First-principles data

| Compound | Symmetry | Case | Theory | Remark | Result |
|---|---|---|---|---|---|
| Fe6ZnHgC2 | No. 225 | - | GGA-PBEsol | doubtful: it includes the strain energy of another functional's geometry | mixing enthalpy with respect to Pm-3m Fe3ZnC and Pm-3m Fe3HgC 7.459 meV/atom |
| Ag6LiInS4 | I222 | - | PBE+D3(BJ) | - | direction-averaged hole mass m_h (harmonic mean) 0.873 m_0 |
| GaAl6As5Sb2 | No. 8 | V_Al× (site 6 of 6), 42-atom cell | GGA-PBEsol | doubtful | total spin moment m_s of the cell 0.408 Bohr magnetons; largest on-site spin moment 0.055 Bohr magnetons |
| ZrMoS4 | R3m | Ta substituting for Zr, 1 in 4 | rev-vdW-DF2 | doubtful | N(E) within ~0.4 eV of E_F 0.282 states/eV per atom |
| (11-20)-oriented K2CdZnBi2 surface | No. 187 | 7.2 Å film | PET-OMAD-S+D3(BJ) (machine-learned potential) | - | surface formation energy 0.59 J/m^2 |
| Ga2SeS | No. 12 | - | HSE06@PBE | - | computed minimum direct energy gap 2.012 eV |
| InGaP2 | Pmn21 | (100) surface, 8.1 Å film | LDA | doubtful: it includes the strain energy of another functional's geometry | surface formation energy 0.76 J/m^2 |
| InGaAlP3 | No. 156 | - | HSE06@PBE | - | computed minimum direct energy gap 1.945 eV |